RbSmO₂ (space group R3̄m, #166), Rbᵢ defect, at the allowed chemical potentials that minimize its formation energy by r2SCAN with HSE06 band edges (remark: further charges may be stable) => ΔE_f(q = +1) with the Fermi energy at the VBM 0.27 eV
Fe2Ni8Sn (space group C2/m) by r2SCAN + spin-orbit coupling => magnetocrystalline anisotropy K 0.075 MJ/m³, magnetocrystalline anisotropy energy 0.0060 meV per magnetic atom, anisotropy field 0.20 T, magnetic hardness parameter 0.32, theoretical (BH)_max 119 kJ/m³
rhombohedral lanthanum aluminate, F_O-N_O associate by PBE0 => (5+/4+) thermodynamic transition level above the valence band edge 1.06 eV, (+/0) thermodynamic transition level above the valence band edge 2.27 eV
Y₃VO₅(OH)₃ (space group P2₁/m, #11), temperature: 300 K by r2SCAN+U => phonon frequency below which 90% of the heat is carried 169 cm-1